First-principles data

crystal	system	functional	smallest angle subtended at lanthanum by two bonded chlorine atoms [°]	maximum Cl-La-Cl angle [°]
gaseous LaCl3(C2H4)⁺	doublet, cation of: trichloro(ethylene)lanthanum	ωB97X-D3(BJ)	92	105